Computed values

Compound  Space group  System  Theory  Remark  Base-10 logarithm of the permeability in atoms per meter per second at 100 °C  Base-10 logarithm of the permeability in atoms per meter per second at 400 °C  Base-10 logarithm of the permeability in atoms per meter per second at 800 °C
RhAl  Pm-3m  Br migration by the interstitial mechanism, under 1 bar of Br2, as if the solution stayed dilute and no compound formed  r2SCAN + harmonic transition-state theory  not checked against measurements; the small cell strains the interstitial, raising its energy; the small cell strains the saddle, raising its energy  -120.5  -59.0  -30.5
IrAl  Pm-3m  I migration by the interstitial mechanism, under 1 bar of I2, as if the solution stayed dilute and no compound formed  r2SCAN+rVV10 + harmonic transition-state theory on rescaled r2SCAN geometries and vibrations  not checked against measurements; the real crystal is probably full of vacancies, unlike this ideal one; the small cell strains the interstitial, raising its energy; the small cell strains the saddle, raising its energy  -192.6  -99.0  -55.5
cubic Nb  Im-3m, cubic  migration of the Cl interstitial, under 1 bar each of HCl and H2, as if the solution stayed dilute and no compound formed  r2SCAN+rVV10 + harmonic transition-state theory on rescaled r2SCAN geometries and vibrations  not checked against measurements  -17.8  -2.3  5.0
hexagonal TaSi<sub>2</sub>  P6<sub>2</sub>22, hexagonal  migration of the P interstitial, on the way P takes a site of Si and pushes that atom out, in the fastest direction, along [001], under 1 bar each of PH3 and H2, as if the solution stayed dilute and no compound formed  r2SCAN + harmonic transition-state theory  not checked against measurements; one saddle of the network is mostly a move of host atoms, with an assumed prefactor  -43.0  -13.8  -0.1